Calculated properties

1. B4Rh8Zn5 (No. 65), r2SCAN structure, axes c < a < b: GGA-PBEsol Fermi velocity averaged over the Fermi surface 5.52 ×10⁵ m/s
2. LaRu2P2 (I4/mmm), r2SCAN structure: LAK Fermi velocity averaged over the Fermi surface 5.47 ×10⁵ m/s
3. B2CRh2Y (No. 139), r2SCAN structure: r2SCAN with spin–orbit coupling Fermi velocity averaged over the Fermi surface 5.94 ×10⁵ m/s
4. La4C5Cl2 (C2/m), r2SCAN structure, axes b < c < a: r2SCAN with spin–orbit coupling Fermi velocity averaged over the Fermi surface 4.56 ×10⁵ m/s
5. LuNi (No. 62), r2SCAN structure, axes b < c < a: LAK Fermi velocity averaged over the Fermi surface 4.78 ×10⁵ m/s
6. Lu3Cu3Ga8 (Immm), r2SCAN structure, axes a < b < c: r²SCAN Fermi velocity averaged over the Fermi surface 5.36 ×10⁵ m/s
7. Heusler AlHfNi2, r2SCAN structure: GGA-PBEsol Fermi velocity averaged over the Fermi surface 4.26 ×10⁵ m/s
8. LaPt2Si2 (P4/nmm), r2SCAN structure: HSE Fermi velocity averaged over the Fermi surface 6.72 ×10⁵ m/s
9. Au3Y (No. 59), r2SCAN structure, axes a < c < b: r²SCAN Fermi velocity averaged over the Fermi surface 7.71 ×10⁵ m/s
10. ScPtZn (Cmcm), r2SCAN structure, axes a < c < b: LAK Fermi velocity averaged over the Fermi surface 6.76 ×10⁵ m/s
11. Ga2LaNi (No. 65), r2SCAN structure, axes a < c < b: HSE Fermi velocity averaged over the Fermi surface 5.59 ×10⁵ m/s
12. CaCu (No. 11), r2SCAN structure, axes b < a < c: GGA-PBEsol Fermi velocity averaged over the Fermi surface 5.20 ×10⁵ m/s
13. Ag2Ba (No. 191), r2SCAN structure: HSE Fermi velocity averaged over the Fermi surface 8.54 ×10⁵ m/s
14. PtSiY (No. 62), r2SCAN structure, axes b < a < c: r2SCAN with spin–orbit coupling Fermi velocity averaged over the Fermi surface 5.32 ×10⁵ m/s
15. NiScSn (No. 62), r2SCAN structure, axes b < a < c: LAK Fermi velocity averaged over the Fermi surface 4.86 ×10⁵ m/s
16. TaRuTe4 (Pmn21), r2SCAN structure, axes a < b < c: r²SCAN (remark: without dispersion, so weakly bound layers or chains may lie too far apart) Fermi velocity averaged over the Fermi surface 2.75 ×10⁵ m/s
17. fcc potassium metal, r2SCAN structure: HSE Fermi velocity averaged over the Fermi surface 9.05 ×10⁵ m/s
18. gallium (No. 63), r2SCAN structure, axes a < c < b: HSE (remark: the lattice has imaginary phonons at 295 K in one or more functionals) Fermi velocity averaged over the Fermi surface 17.9 ×10⁵ m/s
19. AlAu2Hf (No. 225), r2SCAN structure: GGA-PBEsol (remark: the lattice has imaginary phonons at 295 K in one or more functionals) Fermi velocity averaged over the Fermi surface 8.96 ×10⁵ m/s
20. BaPt5 (No. 191), r2SCAN structure: GGA-PBEsol Fermi velocity averaged over the Fermi surface 5.27 ×10⁵ m/s
21. Pt5SnP (P4/mmm), r2SCAN structure: r²SCAN (remark: the lattice has imaginary phonons at 295 K in one or more functionals) Fermi velocity averaged over the Fermi surface 6.04 ×10⁵ m/s
22. LiMo6S8 (No. 148), r2SCAN structure: HSE Fermi velocity averaged over the Fermi surface 2.62 ×10⁵ m/s
23. AlLuPd (No. 189), r2SCAN structure: r2SCAN with spin–orbit coupling Fermi velocity averaged over the Fermi surface 5.59 ×10⁵ m/s
24. InPd3 (No. 221), r2SCAN structure: LAK Fermi velocity averaged over the Fermi surface 6.48 ×10⁵ m/s